Simulation summary

Within r²SCAN+rVV10, CsBa16O16 (Cmmm) is found to have a net magnetic moment μ of 0.00 μB/atom.

Within r2SCAN, CsNO2 (P42/ncm) is found to have a crystallographic density D_x of 3.74 g/cm^3 and an atomization energy per atom of 3.77 eV atom⁻¹. Measurements on CsNO2 (cubic, Pm-3m) find a density of 3.5 g/cm³.

Within r2SCAN, GeO2 (Ia-3) is found to have a crystallographic density D_x of 4.38 g/cm^3, a signed distance to the hull of all other phases (positive above) of 178 meV atom⁻¹ and an atomization energy per atom of 4.83 eV atom⁻¹. Measurements on GeO2 (phase not stated) find a cohesive energy of 5.01 eV per atom (heats of formation). Measurements on GeO2 (α) find a density of 6.239 g/cm³.

BeBCN3(310) surface (C2221) was studied in r2SCAN (remark: may be polar), where its surface formation energy equals 1.88 J/m^2.

Within r2SCAN, CsCdAl2As3 (Ama2) is found to have a formation enthalpy of -0.57 eV atom⁻¹.

Within DD-r²SCANH with spin-orbit coupling, Pb3O4 (P21/c) is found to have a calculated energy band gap of 3.49 eV. Experiment gives Pb3O4 (red lead, P42/mbc) a band gap of 2.14 eV.

CaSnN2 (P63/mmc) was studied in HSE06, where its net magnetic moment μ equals 0.00 μB/atom.

Within r2SCAN, HfNi4Zn(311) surface (F-43m) (no spin) is found to have a surface formation energy of 2.29 J/m^2.

Within r²SCAN+rVV10, AcCuTe2 (R-3m) is found to have a formation enthalpy of -0.92 eV atom⁻¹.

Within r²SCAN+rVV10, Sr4YBi2AlO12 (P21/c) is found to have a bulk modulus B_0 of 142 GPa.

Ru6PdPt6Cu3Au5 (Cm) was studied in r2SCAN, where its bulk modulus B_0 equals 222 GPa.

Within r2SCAN, ordered CsGa0.5Al0.5Se2 (C2) is found to have a G-modulus of 7 GPa and an E-modulus of 18 GPa.

FeGa (R-3m) was studied in r2SCAN, where its crystallographic density D_x equals 7.85 g/cm^3, its signed distance to the hull of all other phases (positive above) equals 12 meV atom⁻¹, its atomization energy per atom equals 3.86 eV atom⁻¹ and its Fermi-level density of states equals 0.48 per eV per atom.

Within r2SCAN, CsCu6 (P-3m1) (no spin) is found to have a formation enthalpy of 0.14 eV atom⁻¹.

Within r²SCAN+rVV10, the (100) surface of TlV3O8 (P21/m) is found to have a semilocal IP of 6.62 eV and a semilocal EA of 4.85 eV.

Lu2Co(SeO4)2(TeO3)2 (P-1) was studied in r²SCAN+U, where its mean atomic volume equals 14.8 Å³ per atom.